Simulation summary

LAK ΔSCF on r²SCAN geometries run on amorphous indium zinc oxide with an atomic In:Zn ratio of 1:3, Zn atom (neighbours O at 1.95, 1.99, 2.04 and 2.07 Å; nearest metal Zn at 2.81 Å; 2.44 Å from the defect) at interstitial H (charge +1; as a hydroxyl; nearest metals Zn at 2.4 Å, Zn at 2.4 Å, Zn at 2.5 Å, Zn at 2.5 Å and In at 3.0 Å) (remark: not checked against measurements; a learned potential made the glass; includes a lasting rearrangement of the glass; without the cell's charged background, about 0.2 eV higher per unit of positive charge) finished: Zn 2p core-level binding energy shift relative to the Zn average in the defect-free film = 0.13 eV
r²SCAN ΔSCF run on a-InGaZnO (In:Ga:Zn = 1:3:6), metal with a share of the trapped electrons at an O vacancy holding one H (charge -1; with two electrons trapped on metals) (remark: not checked against measurements; a learned potential made the glass; without the cell's charged background, about 0.2 eV higher per unit of positive charge; most sites may ionize in a larger cell; some sites include a lasting rearrangement of the glass; most sites are probably less stable than at charge +1) finished: site-averaged Zn 2p CLS (21 Zn sites, site BE minus mean Zn BE in the defect-free film) = -0.13 eV, Zn 2p CLS (min. of 21 Zn sites, site BE minus average Zn BE in the defect-free film) = -0.75 eV, XPS binding-energy shift of Zn 2p from the zinc average in the defect-free film (highest value among 21 sites where the probed atom is Zn) = 0.38 eV
LAK ΔSCF on r²SCAN geometries run on amorphous Ga-Zn oxide (Ga:Zn = 1:1), Zn atom (with a share of the trapped electrons; neighbours O at 1.95, 2.09 and 2.14 Å; H at 2.18 Å; nearest metal Ga at 2.47 Å; 2.08 Å from the defect) at an O vacancy holding one H (charge -1; as H on metal; the missing O was bonded to 2 Ga and 1 Zn; nearest metals Ga at 1.9 Å, Zn at 2.1 Å, Ga at 2.6 Å, Zn at 3.0 Å and Zn at 3.1 Å) (remark: not checked against measurements; a learned potential made the glass; metals trap two of the electrons; without the cell's charged background, about 0.2 eV higher per unit of positive charge) finished: Zn 2p core-level binding energy shift relative to the Zn average in the defect-free film = -0.06 eV
r²SCAN ΔSCF run on amorphous gallium zinc oxide with an atomic Ga:Zn ratio of 5:1, Zn atom (neighbours O at 2.02, 2.03, 2.04, 2.07 and 2.16 Å; nearest metal Ga at 2.92 Å), undefected host, quenched structure no. 7 (remark: not checked against measurements; a learned potential made the glass) finished: Zn 2p core-level binding energy shift relative to the Zn average in the defect-free film = 0.00 eV
LAK ΔSCF on r²SCAN geometries run on amorphous In-Ga-Zn oxide (In:Ga:Zn = 1:2:1), Zn atom (neighbours O at 1.85, 1.86 and 1.92 Å; nearest metal Ga at 3.00 Å; 3.15 Å from the defect) at interstitial H (charge +1; as a hydroxyl; nearest metals Ga at 2.5 Å, In at 2.7 Å, In at 3.0 Å, Zn at 3.0 Å and Ga at 3.1 Å) (remark: not checked against measurements; a learned potential made the glass; without the cell's charged background, about 0.2 eV higher per unit of positive charge) finished: Zn 2p core-level binding energy shift relative to the Zn average in the defect-free film = 0.44 eV
HSE06 ΔSCF on r²SCAN geometries run on amorphous gallium zinc oxide with an atomic Ga:Zn ratio of 1:2, Zn atom (with a share of the trapped electrons; neighbours O at 1.97, 2.06 and 2.23 Å; nearest metal Ga at 2.57 Å; 3.48 Å from the defect) at an O vacancy holding one H (charge -1; as H on metal; the missing O was bonded to 1 Ga and 3 Zn; nearest metals Zn at 1.8 Å, Zn at 1.9 Å, Ga at 2.3 Å, Zn at 2.4 Å and Zn at 3.3 Å) (remark: not checked against measurements; a learned potential made the glass; metals trap two of the electrons, and in HSE06 such forms are almost never as stable as charge +1; includes a lasting rearrangement of the glass; without the cell's charged background, about 0.2 eV higher per unit of positive charge) finished: Zn 2p core-level binding energy shift relative to the Zn average in the defect-free film = 0.15 eV
HSE06 ΔSCF on r²SCAN geometries run on amorphous indium zinc oxide with an atomic In:Zn ratio of 5:1, Zn atom (neighbours O at 1.92, 1.96 and 1.99 Å; H at 1.77 Å; nearest metal Zn at 2.80 Å; 1.77 Å from the defect) at an O vacancy holding one H (charge +1; as H on metal; the missing O was bonded to 1 In and 2 Zn; nearest metals Zn at 1.8 Å, Zn at 1.9 Å, In at 2.0 Å, In at 3.2 Å and In at 3.7 Å) (remark: not checked against measurements; a learned potential made the glass; without the cell's charged background, about 0.2 eV higher per unit of positive charge) finished: Zn 2p core-level binding energy shift relative to the Zn average in the defect-free film = 0.43 eV
r²SCAN ΔSCF run on amorphous In-Ga-Zn oxide (In:Ga:Zn = 1:4:1), Zn atom (neighbours O at 1.92, 1.94 and 1.98 Å; H at 1.79 Å; nearest metal Ga at 2.89 Å; 1.79 Å from the defect) at an O vacancy holding one H (charge -1; as H on metal; the missing O was bonded to 1 In, 1 Ga and 1 Zn; nearest metals Ga at 1.5 Å, In at 1.8 Å, Zn at 2.3 Å, In at 3.4 Å and Ga at 3.6 Å) (remark: not checked against measurements; a learned potential made the glass; metals trap two of the electrons, and in HSE06 such forms are almost never as stable as charge +1; without the cell's charged background, about 0.2 eV higher per unit of positive charge) finished: Zn 2p core-level binding energy shift relative to the Zn average in the defect-free film = -0.18 eV